1. lithium strontium orthosilicate in I-42m, #121, neutral lithium monovacancy, 32-atom simulation cell, with respect to the elemental phases: HSE06 (remark: doubtful: it includes the strain energy of another functional's geometry) formation energy 5.3 eV
2. MgCdZn₄O₆ (magnesium cadmium zinc oxide) in Pm, #6, neutral oxygen monovacancy (site 5 of 6), 24-atom simulation cell, with respect to the elemental phases: r²SCAN formation energy 4.7 eV